First-principles data

crystal  case  method  remark  share of the named motion in the band [%]
dried amorphous SiO2 with strained, exposed Si sites and 1.4 free OH/nm²  band of the symmetric Si-C stretch of CH3 bonded to Si (mixed with the motion of the slab's own bonds; symmetric Si-O stretch of O bonded to two Si; one mode per cell) at the reacting site after the step O-H* + SiMe3(NMe2) → O-SiMe3* + HNMe2, slab model with a cell area of 1.5 nm²  r2SCAN+rVV10  one small patch, and a learned potential made the glass; the product may have lower forms; less sure, as it couples to atoms that were held  49